Simulation summary

Formula  Space group  Case  Theory  Remark  Result
rock-salt GaN co-doped with 25 at.% Be and 25 at.% Si (cation basis)  -  stress-free, Ga24Be12Si12N48 SQS supercell, one configuration  r2SCAN+rVV10  this method missed its lab check  relative energy with respect to the wurtzite phase 863.1 meV per formula unit
aqueous conversion of [Y(C5H7O2)(OH)(H2O)5]⁺ (square antiprismatic, singlet, ligand bound by 2 carbonyl O) to [Y(C5H7O2)(OH)(H2O)4]⁺ (pentagonal bipyramidal, singlet, ligand bound by 2 carbonyl O)  -  balanced by liquid water; ligand, in any protonation state: acetylacetonate  ωB97M-V/SMD//B3LYP-D4 with no outer waters  not checked against measurements  standard ΔG at 25 °C -3.2 kJ/mol
aqueous etch step in which HF2⁻ breaks the Si-O bond of the Si(CH2CH2CF3)(CH3)2-OSiH3 cluster (a model for a silylated oxide or low-k layer)  -  3 additional explicit water molecules, 1 M etchant, associative mechanism  ωB97M-V/C-PCM//B3LYP-D4  this method missed its lab check  ΔG‡ at 25 °C (maximum rise in G from the reactants or any prior minimum) 90.1 kJ/mol; log10 of the Eyring rate constant per bond (s⁻¹) at 25 °C and 1 M etchant -3.0
α-cristobalite SiO2(101) slab bearing 4.9 single silanols (≡Si-OH) per square nanometer of surface  -  band of the antisymmetric C-H stretch of CH3 bonded to C (2 modes per cell) at the reacting site before the step O-Hf(NEtMe)(OH)2* + H2O → O-Hf(OH)3* + HNEtMe (earlier: Hf(NEtMe)4 binds at O-H and loses NEtMe as HNEtMe, then H2O replaces the grafted group's NEtMe with OH, releasing HNEtMe (twice)), 1.6 nm² surface cell  DFT (PBEsol)  -  mean internuclear distance r of the bonds taking part in the stretch 1.103 angstrom
C5H7O2* (acac) → CH3CCHC(CH3)O* + O* on mixed Al/Ru-terminated RuAl(110)  -  acac: acetylacetonate  harmonic transition-state theory on optB88-vdW//rev-vdW-DF2  the same calculation in rev-vdW-DF2 missed its lab check on barriers  log10(k1/s⁻¹), forward step, T = 200 °C 8.9; log10(k1/s⁻¹), forward step, T = 300 °C 9.6; log10(k1/s⁻¹), forward step, T = 400 °C 10.2; log10 of the reverse rate constant in s⁻¹ at 300 °C, per site at unit coverages 4.0
stibnite antimony trisulfide  Pnma  K interstitial (K(i)), μi = μi(pure element) for every species  HSE06 hybrid DFT  a lower state may be missing; not checked against measurements  formation energy with the Fermi level at midgap -0.81 eV; lowest-formation-energy charge state at midgap 1 e; formation energy (charge +1, Fermi level at VBM) -1.73 eV
trisilylamine adsorbed on clean GaN(10-10)  -  non-dissociative adsorption, θ = 1.01 nm⁻²  rev-vdW-DF2//r2SCAN+rVV10  not checked against measurements; at best metastable, as a reacted form is lower in r2SCAN+rVV10  binding energy to the surface (negative if bound) -0.99 eV
reaction Ir(EtCp)(chd)* → Ir(cyclo[CH2CHCHCHCHCH])(EtCp)* + H* on Ir(100)  -  chd: 1,3-cyclohexadiene  optB88-vdW//rev-vdW-DF2  this method puts whole depositions too far uphill; an adsorbed state has a lower form, perhaps behind a barrier; an adsorbate's ring lies on the surface, and has nearly left its metal  reaction energy E_rxn, non-interacting separate adsorbates -3.71 eV
periclase (magnesium oxide)  -  interstitial Co (Co(i)) diffusion, path: the lowest for long-range travel, charge +1  r2SCAN meta-GGA  a rival form or path lies close; the supercell may bias an open shell's anisotropy; not checked against measurements  energy barrier to migration with the cell volume changed hydrostatically by -1.5% 0.307 eV; energy barrier to migration with the cell volume changed hydrostatically by +1.5% 0.285 eV; lowest migration barrier over all orientations under -2% biaxial strain in the (001) plane 0.198 eV; lowest migration barrier over all orientations under +2% biaxial strain in the (001) plane 0.051 eV; activation energy for migration in the most favorable orientation, uniaxially stressed along [110] to -1% strain 0.226 eV; activation energy for migration in the most favorable orientation, uniaxially stressed along [110] to +1% strain 0.163 eV
aqueous H2O2/F⁻ oxidation of the Ge-Si bond in a Ge(OH)3-SiH3 cluster representing SiGe  -  3 additional explicit water molecules, 1 M preassociated etchant, stepwise oxidation  ωB97M-V/C-PCM//B3LYP-D4  this method missed its lab check  ΔG_rel(INT3) vs. separated reactants, bond broken with nothing in its place, 25 °C -60.6 kJ/mol; Gibbs free energy change at 25 °C on going from the separated reactants to transition state 4 (breaking of the Si-F bond) -5.0 kJ/mol; Gibbs energy of the fourth intermediate relative to the separated reactants (with the bond broken and nothing in its place, 25 °C) -28.2 kJ/mol; Gibbs energy of the fifth transition state relative to the separated reactants (Ge-O forms, O-O breaks and H transfer, 25 °C) 34.6 kJ/mol; ΔG of the product complex vs. separated reactants (25 °C) -463.5 kJ/mol
Ti(C6H6)2* splitting into Ti(C6H6)* and C6H6* on the (111) facet of C54-TiSi2, Si-terminated, with 5.5 I per nm² preadsorbed  -  supercell area of 1.82 nm²  optB88-vdW//rev-vdW-DF2  the same calculation in rev-vdW-DF2 missed its lab check on clean surfaces' barriers; DFT didn't follow the whole path  Ea from the adsorbed reactant 0.29 eV; apparent activation energy relative to the gas-phase reactant -1.13 eV
bare ZrO2(-111) in the monoclinic phase  -  reaction Ti(OiPr)4 → Ti(OiPr)3* + OiPr* (dissociative adsorption), cell area 1.33 nm²  r2SCAN+rVV10  the saddle covers only a later part of the step  ΔE_ZPE for the forward barrier from the adsorbed state -0.03 eV; zero-point energy correction to the transition-state energy relative to the separated reactants -0.01 eV